A neutral vacancy on the O sublattice (site 1 of 3) in lanthanum indium oxide [P2$_1$/m] (30-atom cell, from the pure elements) was studied in HSE06 hybrid DFT, where its formation energy equals 3.73 eV.